Calculated properties

Q: What does r²SCAN give for SrPd5Pt3TlSi8 in P1, triclinic?
A: The volume is 17.9 A^3/atom.